We ran WC on the (101) surface plane of rutile vanadium dioxide (film 4.8 angstroms in thickness) and found that its calculated band gap Eg is 0.00 eV. Experimentally, bulk VO2 (monoclinic) has a band gap of 0.7 eV (semiconducting phase below 68 C).
When tetragonal intermetallic NbWMo [I4mm] is calculated with PET-MAD-S 1.6 (machine-learned potential), the volume is 16.6 Å³/atom.